Calculated properties

At the PBEsol ΔSCF on r²SCAN geometries level, Sn on Si's site next to Te on Si's site in diamond cubic Si in Fd-3m (charge 0, atom: Te with 3 Si at 2.63 to 2.66 Å and 1 Sn at 2.85 Å, part of the defect) (remark: such values missed their lab check, which had only other elements; one k-point can split like atoms by about 0.3 eV; less sure, as charge may have moved towards the hole) shows a Te 3d XPS chemical shift vs. Te on the Si site (q = +2) of -1.21 eV.
At the B3LYP-D4/C-PCM level, the third transition state in the aqueous cleavage of the Si-Sb bond of SiH2(OH)-SbH2 (a cluster model of antimony-doped silicon) by NH2O⁻ (3 further explicit waters, etchant at 1 mol/L, associative path; at this point: H transfer) shows a length of the Si–Sb bond to the leaving group of 4.318 angstrom and a magnitude of the imaginary frequency ν‡ of 1248 1/cm.
According to GGA-PBEsol, wurtzite ZnO with Be on 8.33% of the cation sites ((0001) film at -3% biaxial strain, one quasi-random Zn44Be4O48 cell, lowest unconstrained path found for polarization reversal in 48 formula units) (remark: not checked against measurements) has a switching barrier E_b of 66.9 meV per formula unit.
At the r²SCAN+rVV10 level, a vertical stack of monolayer HfS2 (top) and polar monolayer CuGaP2Se6 (bottom) (cells: √3×√3 on 1×1, rotation: 30°, strained to fit: polar layer, its dipole: toward HfS2, its contact side: with Cu) (remark: not checked against measurements) shows a VBM energy difference ΔE_VBM (HfS2 minus polar layer) of -1.086 eV, an E_V − E_vac for HfS2 (E_vac taken beneath the polar layer) of -6.997 eV, a ΔE_C (HfS2 − polar layer) of -0.774 eV and a HfS2 CBM referenced to the vacuum level on the polar-layer side of -5.375 eV.